DFT results

V₄MnRu (Cmmm) was studied in r2SCAN, where its shear modulus equals 102 GPa, its Young's modulus equals 251 GPa, its Poisson ratio equals 0.23, its density equals 7.68 g/cm³, its hydrostatic bulk modulus equals 156 GPa and its universal anisotropy index equals 0.15. Ca₂As (Fm-3m) was studied in r2SCAN+rVV10, where its colour CIELAB (L*) equals 50, its colour CIELAB (a*) equals 4, its colour CIELAB (b*) equals -5 and its colour CIELAB (C*) equals 7.